Q: What does PBEsol give for a copper-on-gold substitution (Cu_Au) in ZnAuLaCa (F-43m) (1 in 8)?
A: The density of states within about 0.4 eV of the Fermi energy is 0.679 states/eV per atom.

Q: What does HSE06 give for a RuMg2H6(111) slab (Fm-3m) (3.8 Å film)?
A: The geometric slab thickness excluding atomic radii is 2.134 Å and the minimum distance between any two atoms is 1.682 Å.

Task: estimate the r²SCAN result for a NbTi3(010) slab (Amm2) (9.5 Å film).
Answer: mean nearest-neighbour distance 2.715 Å, geometric slab thickness excluding atomic radii 7.704 Å and minimum distance between any two atoms 2.661 Å

Q: What does SevenNet-l3i5 (machine-learned potential) give for BeLi2Si (Imm2)?
A: The volume per atom is 12 A^3/atom.

Task: estimate the r2SCAN+SOC result for the (111) surface of Hf3Si (Pm-3m) (9.7 Å film) (remark: doubtful: it includes the strain energy of another functional's geometry).
Answer: surface energy 1.7 J/m²

Task: estimate the HSE06+D3(BJ) result for ZrTi2Sn2Se10 (C2/m).
Answer: calculated Eg 0.7 eV

Task: estimate the PBEsol result for a neutral scandium monovacancy (V_Sc) (site 1 of 5) in HfSc14Mg (P4/mmm) (32-atom cell, from the pure elements).
Answer: ΔEf 1.7 eV

Q: What does BEEF-vdW give for In7Au2Sr3 (C2/m)?
A: The density of states within about 0.4 eV of the Fermi energy is 0.444 states/eV per atom.

Task: estimate the r2SCAN+rVV10 result for a MnMgGe(100) slab (P4/nmm) (7.7 Å film) (remark: doubtful: it includes the strain energy of another functional's geometry).
Answer: surface energy 1.4 J/m²

Q: What does PBEsol give for cubic rubidium hexabromostannate(IV)?
A: The birefringence Δn (ne − no) is 0.000.

Task: estimate the HSE06 result for a neutral gold monovacancy (V_Au) in CuAuSi (F-43m) (24-atom cell, from the pure elements) (remark: doubtful: it includes the strain energy of another functional's geometry).
Answer: ΔEf 1.4 eV

Task: estimate the r²SCAN result for NbTa2Hf3C6 (P3m1).
Answer: density of states within about 0.4 eV of the Fermi energy 0.238 states/eV per atom